First-principles data

* tetragonal Rh3Ni3Ru2Al8 (P4/mmm, tetragonal), biaxial ε∥ = +0.5%, (001) plane: DFT-LDA density of states within about 0.4 eV of the Fermi level 0.350 states/eV per atom
* monoclinic Co2Ru4Ni6Cu3 (C2/m, monoclinic): r²SCAN density of states within about 0.4 eV of the Fermi level 0.940 states/eV per atom, spin polarisation near the Fermi level -28.94 %, largest spin moment on one atom 1.676 μB
* PtNiGe2 (Pm), +2.4% biaxial strain in the (100) plane: WC density of states within about 0.4 eV of the Fermi level 0.317 states/eV per atom
* Fe6GeO8 (Fm-3m), at 6 GPa: AM05 density of states within about 0.4 eV of the Fermi level 0.868 states/eV per atom, spin polarisation near the Fermi level -94.56 %, largest spin moment on one atom 1.922 μB
* tetragonal Pt3Ni3GeSi5 (P4mm, tetragonal): r²SCAN density of states within about 0.4 eV of the Fermi level 0.266 states/eV per atom, shear modulus (Hill average) 71.45 GPa, Young's modulus (Hill average) 189.3 GPa, elastic constant C11 208.7 GPa, elastic constant C12 158.8 GPa, elastic constant C13 132.2 GPa
* orthorhombic ordered VS0.5Se1.5 (Pmn2_1, orthorhombic): r²SCAN density of states within about 0.4 eV of the Fermi level 0.490 states/eV per atom, spin polarisation near the Fermi level 74.21 %, largest spin moment on one atom 1.314 μB
* trigonal Ta3WTi2C6 (P-3m1, trigonal), -1% uniaxial deformation along [11-20]: optB88-vdW density of states within about 0.4 eV of the Fermi level 0.331 states/eV per atom
* tetragonal MgTl2HfTe4 (P4_2/mcm, tetragonal): vdW-DF2 density of states within about 0.4 eV of the Fermi level 0.427 states/eV per atom, energy relative to the I-42m order 109.4 meV/atom
* monoclinic AlTa2W8 (C2/m, monoclinic): r²SCAN density of states within about 0.4 eV of the Fermi level 0.556 states/eV per atom, shear modulus (Hill average) 111.4 GPa, Young's modulus (Hill average) 293.7 GPa, Poisson's ratio (Hill average) 0.318, longitudinal speed of sound in a polycrystal 4.905 km/s, transverse speed of sound in a polycrystal 2.532 km/s
* Nb2W2S7Te (P3m1): DFT-LDA density of states within about 0.4 eV of the Fermi level 0.439 states/eV per atom
* monoclinic SrRh2SiGe (Cm, monoclinic): MS1 density of states within about 0.4 eV of the Fermi level 0.298 states/eV per atom
* trigonal VHf3S4Te4 (P3m1, trigonal): HSE density of states within about 0.4 eV of the Fermi level 0.172 states/eV per atom, spin polarisation near the Fermi level 19.27 %, largest spin moment on one atom 1.948 μB
* orthorhombic Ag12CuAu (Cmmm, orthorhombic), +0.5% uniaxial deformation along [100]: GGA-PBEsol density of states within about 0.4 eV of the Fermi level 0.264 states/eV per atom
* rhombohedral Ba2SrCu3As3 (R32, rhombohedral), -0.5% uniaxial deformation along [11-20]: vdW-DF2 density of states within about 0.4 eV of the Fermi level 0.284 states/eV per atom
* cubic Ni2GeS4 (Fd-3m, cubic), biaxial ε∥ = +3%, (001) plane: r²SCAN density of states within about 0.4 eV of the Fermi level 0.690 states/eV per atom, mean in-plane stress, positive in tension 1.911 GPa
* trigonal NbMo3Se6Te2 (P3m1, trigonal): HSE06+D3(BJ) density of states within about 0.4 eV of the Fermi level 0.203 states/eV per atom
* AuSnBi (P-43m): LAK (remark: doubtful) density of states within about 0.4 eV of the Fermi level 0.526 states/eV per atom
* Pt2Ni (Immm), spins alternating (110) planes: r²SCAN (remark: doubtful) density of states within about 0.4 eV of the Fermi level 1.297 states/eV per atom
* monoclinic HfTiZr2O2 (Cm, monoclinic): EV93 density of states within about 0.4 eV of the Fermi level 0.363 states/eV per atom
* monoclinic TaSe2 (P2_1/c, monoclinic): MS0 density of states within about 0.4 eV of the Fermi level 0.390 states/eV per atom
* PuAl3 (Pm-3m): WC density of states within about 0.4 eV of the Fermi level 1.054 states/eV per atom, largest spin moment on one atom 4.939 μB
* NbP (Pnma): rev-vdW-DF2 density of states within about 0.4 eV of the Fermi level 0.518 states/eV per atom
* monoclinic Fe2PtPd4Ni5 (Pm, monoclinic), biaxial ε∥ = +0.75%, (001) plane: GGA-PBEsol density of states within about 0.4 eV of the Fermi level 1.058 states/eV per atom, spin polarisation near the Fermi level -49.14 %, largest spin moment on one atom 3.041 μB, energy relative to the unstrained cell 1.401 meV/atom, mean in-plane stress, positive in tension 2.407 GPa
* cubic P (Pm-3m, cubic): r2SCAN+D3(BJ) density of states within about 0.4 eV of the Fermi level 0.345 states/eV per atom
* tetragonal MoNi9Sb2 (P4/mmm, tetragonal): r²SCAN density of states within about 0.4 eV of the Fermi level 0.923 states/eV per atom
* tetragonal HfTiIn4Al6 (I-42m, tetragonal): r²SCAN density of states within about 0.4 eV of the Fermi level 0.459 states/eV per atom
* NaLuTe2 (P3m1), P3m1 order with 38% unlike pairs: GGA-PBEsol density of states within about 0.4 eV of the Fermi level 0.221 states/eV per atom, energy relative to the P63/mmc order 141.7 meV/atom
* tetragonal MgScRhPt (P4/nmm, tetragonal): GGA-PBEsol density of states within about 0.4 eV of the Fermi level 0.356 states/eV per atom
* trigonal Hf4SnS8Te2 (P3m1, trigonal): optB86b-vdW density of states within about 0.4 eV of the Fermi level 0.303 states/eV per atom
* tetragonal YRu4Si6 (I-42m, tetragonal), -3% uniaxial deformation along [110]: TM density of states within about 0.4 eV of the Fermi level 0.359 states/eV per atom
* Hf4MoSe8Te2 (P3m1): SCAN density of states within about 0.4 eV of the Fermi level 0.330 states/eV per atom
* hexagonal ZrNbMo2S8 (P-6m2, hexagonal): GFN1-xTB (tight binding) density of states within about 0.4 eV of the Fermi level 0.324 states/eV per atom